[TASK] V_O–H complex near the a-HfO2/a-Al2O3 interface, within non-crystalline Al2O3, 0.9 Å from interface no. 1 (remark: one site in one model; one charge is only metastable; the glass itself may hold the carrier; the passivant doesn't stay bonded at the defect; includes a wider rearrangement of the stack; its depth differs with its charge; the same calculation in HSE06 missed its lab check): Et − Ev (+2/+1), a-HfO2 = -0.38 eV
[HSE06] 3R-MoS2, Al-for-Mo substitution (remark: a charge may not be stable; not checked against measurements): Ec − ε(2−/3−) = 0.13 eV
[r²SCAN] Ti substituting for Ni at the coincidence interface of NiAl(110) with Ru(0001), one solute atom per 0.93 nm², matched at 8:15 surface cells, rotated by 30°, Ru strained by -0.2% and -2.2% (remark: this method missed its lab check; an idealized interface, with no sites tried inside the Ru; the conductor would break within itself first): Rice-Wang change in cleavage work per impurity atom (negative when embrittling), impurity left on the NiAl side of the cleaved interface = 0.96 eV, ΔW_sep (solute on the NiAl fracture surface) = 0.17 J m⁻²
[binary-encounter-Bethe (BEB) theory on G0W0 levels//ωB97X-D3(BJ)] gaseous GeMe3(NEtMe), name: (ethylmethylamino)trimethylgermane (remark: not checked against measurements): position of the maximum in the electron ionisation cross-section = 70 eV
[rev-vdW-DF2] W solute at the Mo(110)∥BLG coincidence-lattice interface, solute coverage of one atom per 1.12 nm², surface unit cells matched 16:22, relative rotation 6.2°, -0.1% and -2.6% strain on graphene (remark: the same calculation in r2SCAN missed its lab check; an idealized interface, with no sites tried inside the graphene): solute-induced change in the work of separation per solute atom in the Rice-Wang model, solute on the Mo side after fracture (negative = embrittling) = 0.01 eV
[HISS] gallium vacancy near the interface of SiO2 with the two polar faces of GaN, 3.3 Å deep in GaN from interface 1, the Ga-polar (0001) face of GaN in contact with SiO2, 4-fold N coordinated (remark: one site in one model; not converged with the cell's size; the same calculation in HSE06 missed its lab check): effective U for charge state -1 = 0.61 eV, effective U for charge state -2 = 0.56 eV
[HSE06 on r²SCAN+rVV10 geometries] Hf0.5Zr0.5O2 (Pca2₁), (101)-oriented film at +1% epitaxial strain, biaxial, one Hf16Zr16O64 special quasirandom structure, uniform switching in which polar layers become spacers and vice versa (remark: another path to the same state is lower): calculated band gap (at the transition state) = 6.15 eV
[r²SCAN on HSE06 geometries] wurtzite GaN, complex of a Cd-for-Ga substitution and a Cd-for-Ga substitution, charge -1, spin 1/2, about Cs symmetry, nucleus: Ga with 4 N at 1.92 to 1.96 Å, 4.59 Å from the atom with the most spin, mean of 2 alike (remark: the isotropic part lacks core polarization; in a test radical the isotropic part was over 25% off the all-electron value): gallium-69 contact hyperfine constant = -22.6 MHz, ⁶⁹Ga anisotropic hyperfine parameter b (A∥ = a + 2b) = 0.81 MHz
[r²SCAN+rVV10//rev-vdW-DF2] the reaction TaI5* → TaI4* + I* on Si-terminated TaSi2(10-12) precovered with 11.8 Si per nm², 1.53 nm² cell (remark: the same calculation in rev-vdW-DF2 missed its lab check on clean surfaces' barriers; an adsorbed state may be short-lived; the saddle has no imaginary mode on a rigid slab): forward barrier Ea,fwd, referenced to the adsorbed reactant = 0.34 eV
[harmonic transition-state theory on rev-vdW-DF2] reaction Ni(tmeda)(C2H5)Cl* → Ni(tmeda)Cl* + C2H5* on Al-terminated NiAl(100), tmeda: tetramethylethylenediamine (remark: this method missed its lab check on barriers; no saddle, as the path falls straight to the products): lg(k_rev/s⁻¹) at 300 °C, site-normalised, unit coverages = -9.6
[r²SCAN ΔSCF] monoclinic ZrO2 in P21/c, Ta on Zr's site next to a vacancy of Zr, charge -3, atom: O with 1 Ta at 1.89 Å and 1 Zr at 2.00 Å, 1.9 Å from the defect (remark: such values missed their lab check): O 1s XPS chemical shift vs. the equivalent site in the defect-free crystal = -0.72 eV, O 1s binding energy minus its site-averaged value in the defect-free lattice = -0.94 eV, initial-state term of ΔEB(O 1s) (defective minus perfect crystal, same site) = -0.58 eV, final-state relaxation contribution to the O 1s BE shift from the perfect-lattice value at the same site = -0.14 eV
[DD-r²SCAN] HfZrO4 in Pc, Al on Hf's site next to Ti on Hf's site, an ordered alloy, in its lowest form at each charge (remark: not checked against measurements): relaxation volume for q = -1, EF at the VBM = -5.1 Å3, defect relaxation volume in charge state -1 at EF = E_CBM = -7.2 Å3, strain derivative of the defect formation energy, dE_f/dε, for biaxial tension in the (001) plane, q = -1, EF at the VBM = 60 meV/%, dE_f/dε (uniaxial stress ∥ [100], tensile ε > 0, q = -1, EF = E_VBM) = -26 meV/%